Crystal & System & Functional & Remark & Result \\
\hline
parallel bilayer of WSe2 with its upper layer shifted 1/6 of the cell's long diagonal from AbA AbA stacking & under a vertical pressure of 1 GPa, sites lettered from the bottom, anions in capitals, AbA BcB is at 1/3 & r²SCAN+rVV10 & not checked against measurements & energy (enthalpy) difference with respect to the AbA BcB configuration 62.91 meV per unit cell; spacing of the atomic planes bounding the van der Waals gap 3.478 Å; ΔV (top vacuum − bottom vacuum) -11.1 mV \\
2L MoSe2 (R-type, midpoint of the AbA BcB → AbA CaC path) & under a vertical pressure of 4 GPa, sites lettered from the bottom, anions in capitals & rev-vdW-DF2 & not checked against measurements; sensitive to the choice of valence shells & energy (enthalpy) difference with respect to the AbA BcB configuration 43.53 meV per unit cell; spacing of the atomic planes bounding the van der Waals gap 2.923 Å \\